{"compound": "GaFe5", "space_group": "Cmmm, No. 65", "system": "(001) in-plane biaxial strain of -1.6%", "method": "r²SCAN", "lattice parameter a [Å]": 3.917, "unit-cell parameter b [Å]": 11.71, "lattice parameter c [Å]": 3.141, "crystal density [g cm⁻³]": 8.043, "average nearest-neighbor distance [Å]": 2.489, "distance from gallium to the closest atom in its first coordination shell [Å]": 2.510}
{"compound": "TiSi3C4", "space_group": "Pmm2", "system": "+0.5% biaxial strain in the (001) plane", "method": "r²SCAN", "lattice parameter a [Å]": 3.141, "unit-cell parameter b [Å]": 6.353, "lattice parameter c [Å]": 4.441, "crystal density [g cm⁻³]": 3.376, "average nearest-neighbor distance [Å]": 1.907, "distance from titanium to the closest atom in its first coordination shell [Å]": 2.011}
{"compound": "PtIr2Sc4", "space_group": "R-3m, No. 166", "method": "r²SCAN", "lattice parameter a [Å]": 4.537, "lattice parameter c [Å]": 22.15, "crystal density [g cm⁻³]": 9.580, "average nearest-neighbor distance [Å]": 2.743}
{"compound": "In2SrI4", "space_group": "C2/m, No. 12", "system": "(010) in-plane biaxial strain of -0.8%", "method": "r²SCAN+rVV10", "lattice parameter a [Å]": 15.12, "unit-cell parameter b [Å]": 4.769, "lattice parameter c [Å]": 10.27, "crystal density [g cm⁻³]": 4.729, "average nearest-neighbor distance [Å]": 3.228, "distance from iodine to the closest atom in its first coordination shell [Å]": 3.221}